Simulation summary

DFT-LDA predicts that a two-dimensional (2D) nanosheet of AlPSiS in P3m1 (1 layer) (remark: doubtful) has an electron affinity χ of 4.57 eV.
HSEsol gives a (100) slab of AgKSe in P4/nmm (17.8 Å film) an electron affinity χ of 2.87 eV.
DFT (r2SCAN) gives a (010) slab of ordered NaCl<sub>0.8</sub>Br<sub>0.2</sub> in C2/m (8.0 Å film) an electron affinity χ of 1.55 eV.
DFT (r2SCAN) predicts that the (111) surface of Sc2CrH6 in Fm-3m (11.2 Å film) has an electron affinity χ of 2.17 eV.
DFT (r2SCAN) gives a (11-20) slab of VLiSe<sub>2</sub> in R3m (16.8 Å film) an electron affinity χ of 4.35 eV.
PBEsol+D3 gives the (11-20) surface of Ca2LuSbO6 in R-3 (11.4 Å film) an electron affinity χ of 3.17 eV.
DFT (r2SCAN) predicts that a (110) slab of NbVO<sub>4</sub> in C2/c (8.8 Å film) has an electron affinity χ of 4.36 eV.
DFT (r2SCAN) predicts that a (100) slab of ordered In<sub>0.6</sub>Al<sub>0.4</sub>Sb in Imm2 (4.5 Å film) has an electron affinity χ of 3.65 eV.
DFT (r2SCAN) gives the (11-20) surface of SrHfSb2 in R-3m (4.2 Å film) an electron affinity χ of 3.24 eV.
DFT (r2SCAN) gives a (010) slab of SnIn<sub>2</sub>TeO<sub>8</sub> in Cmmm (10.5 Å film) an electron affinity χ of 6.00 eV.
hybrid DFT (HSE06) predicts that a (100) thin film of Tl<sub>3</sub>Na<sub>2</sub>Br<sub>5</sub> (about 13 Å thick (on the ordered crystal's own axes), with Ag for the outermost Tl) has an electron affinity χ of 3.53 eV.
HSE12s predicts that a sheet of CdSn2I6 in C2/m (1 layer) has an electron affinity χ of 3.59 eV.